Cd4S5Zn, slab cut parallel to the (010) plane, parent-cubic {110} orientation, thickness of about 10 Å, with replacement of the outermost sulfur by tellurium
functional: hybrid DFT (HSE06)
computed E_gap: 1.7 eV

MgAu4Zn2Al [R-3m], (10-10) surface, 5.2 Å film
functional: hybrid DFT (HSE06)
remark: doubtful
N(E) within ~0.2 eV of E_F: 0.250 states/eV per atom

GaH6K3 [Fm-3m]
functional: DFT (r2SCAN)
heat of formation: -0.2 eV atom⁻¹

Ru2Rh3Pt4 [C2/m], (100) surface, 21.8 Å film
functional: DFT (PBEsol)
work function φ: 5.2 eV

NiCu4 [I4/m]
functional: DFT (r2SCAN)
computed E_gap: 0.0 eV
experimental value: Cu0.8Ni0.2 (alloy): band gap 0 eV (metallic, no gap)

(100) Ba2Cu2O3 surface [C2/m], 6.5 Å thick film
functional: rVV10
valence band maximum below the vacuum level: 3.5 eV

(001) AsScSe surface [Pnma], 13.6 Å thick film
functional: r2SCAN+D3(BJ)-ATM
electron affinity χ: 4.5 eV

(100) Cl2Cs2F2Pb surface [I4/mmm], 9.7 Å thick film
functional: PET-MAD-S 1.6 (machine-learned potential)
γ_surf: 0.2 J m⁻²

FrRb3Te2 [P-4m2], neutral V_Rb center (site 3 of 3), 24 atoms per supercell, pure elements as reference
functional: DFT (PBEsol)
ΔE_f: 2.6 eV

(100) Ge2MnSc2 surface [P4/mbm], 6.5 Å thick film
functional: hybrid DFT (HSE06)
remark: not the ground state
magnetic moment per atom: 0.9 Bohr magnetons per atom

Fe3O12RuSr4 [P4/mmm], neutral Ru_Fe center (site 1 of 3), 40 atoms per supercell, pure elements as reference
functional: r2SCAN+rVV10
ΔE_f: 0.9 eV

N8TaY3Zr3 [R-3m], neutral Ta_Zr center, 30-atom supercell
functional: hybrid DFT (HSE06)
N(E) within ~0.4 eV of E_F: 0.166 states/eV per atom